First-principles data

formula	space group	functional	smallest first-neighbour distance of gallium [Å]	first-shell Ga bond distance (max.) [Å]
Ga₅AlP₆	Cm	DFT (PBE)	2.382	2.387